InF3(10-14) deposited on ZnTe(110)
functional: r2SCAN+rVV10 with HSE06 band edges
VBO (InF3 relative to ZnTe): -5.37 eV
CBO (InF3 relative to ZnTe): -0.97 eV